adsorbate-free Mo(110), surface Mo atom (bonded to H and 10 Mo, and to 2 C of the adsorbate; 0.1 Å above the adsorbate-free surface's top heavy atom; one of 2 alike) beside the adsorbed product of the step ZnEt* → Zn* + Et* (earlier: ZnEt2 dissociates at its bond to Et), coverage 0.89 per nm² | r2SCAN on r2SCAN+rVV10 geometries (remark: the product may have lower forms) | ground-state Bader charge of Mo 0.25 e | final-state Bader charge of Mo, including the core-hole charge -0.20 e | range (max − min) of Mo 3d5/2 shifts over like atoms in the initial-state approximation 0.08 eV